Computed values

| Crystal | Method | Result |
|---|---|---|
| +1 charge state of ClV in 3C-SiC strained by (0, 0, +1)% with an isotopic composition of 0.8% carbon-13 and 1.4% silicon-29 | VASP (PBE) and PyCCE | Fermi contact interaction for carbon-13 at C1 36.1 MHz; number of nuclear memories per center 0.218; T2,Ramsey 4.23 µs; transverse relaxation time T2 2.86 ms |
| ClV⁺ in 3C-SiC with back Sn+Sn+Sn at (0, 0, +1)% strain, 3.32% ¹³C and 0.5% ²⁹Si | VASP (PBE) and PyCCE | Fermi contact interaction for carbon-13 at C1 45.3 MHz; number of nuclear memories per center 0.419; T2,Ramsey 1.64 µs |
| diamond NV⁻ (back-site Si, ¹³C abundance 0.8%, ²⁹Si abundance 10%) at strain ε = (0, 0, +1)% | VASP (PBE) and PyCCE | Fermi contact interaction for carbon-13 at C1 102 MHz; number of nuclear memories per center 0.325; T2,Ramsey 2.97 µs; transverse relaxation time T2 1.23 ms |